O3Sc2 (space group P-3m1), (0001) facet, 16.7 Å thick layer by r²SCAN → calculated VBM–CBM gap 4.16 eV [experiment: bulk O3Sc2 (bixbyite, Ia-3): band gap = 6.3 eV]